First-principles data

[r2SCAN+D4] SbCl5 [P63/mmc]: total magnetic moment per atom = 0.0 μ_B/atom
[DFT (r2SCAN)] RbAl(SeO4)2 [C2/m]: volume per atom = 16 Å^3/atom
[DFT (r2SCAN)] Be1 K2 O2 [No. 14]: formation energy from the elements = -2.0 eV per atom
[DFT (r2SCAN)] Pa4VSeS4 [R3m] (remark: the magnetic order is undecided): largest local moment = 2.24 μB, spontaneous magnetization = 0.06 T, magnitude of the spin polarisation P at the Fermi energy = 55 %
[DFT (PBE)] ScNiBe2 [Cmcm]: formation energy from the elements = -0.3 eV per atom
[r2SCAN+rVV10] NbI4F [I4/m]: calculated minimum direct band gap = 0.73 eV
[hybrid DFT (HSE06)] Hf1 S3 Tl2 [No. 11]: calculated minimum direct band gap = 1.69 eV
[DFT (r2SCAN)] H4 Na1 Ti1 [No. 174]: volume per atom = 8 Å^3/atom
[r2SCAN+U] As1 Fe1 Mn1 O6 [No. 113]: total magnetic moment per atom = 0.0 μ_B/atom
[r2SCAN+U] Ni4Mn5O14 [P-1]: largest local moment = 2.57 μB, spontaneous magnetization = 0.37 T, energy by which FM order is favored over the best competing order = -51 meV per magnetic atom
[r2SCAN+U] Fe2 H3 Mn1 O10 Sn2 [No. 31]: calculated density = 5.45 g/cm^3
[r2SCAN+rVV10] H2 Ni3 O6 [No. 2]: calculated density = 4.77 g/cm^3, ΔE vs. competing phases = 49 meV per atom, E_coh = 4.35 eV per atom, density of states at the Fermi energy = 0.21 per eV per atom
[DFT (r2SCAN)] Ba3 Ge5 Ni1 [No. 155]: formation energy from the elements = -0.6 eV per atom
[DFT (r2SCAN)] As1 B2 Na1 O6 [No. 163]: formation energy from the elements = -2.1 eV per atom
[DFT (PBE)] Ni1 O6 Pb1 Se2 [No. 36]: calculated minimum direct band gap = 1.51 eV
[r2SCAN+rVV10] Bi1 Li1 Mn1 [No. 129]: calculated Eg = 0.5 eV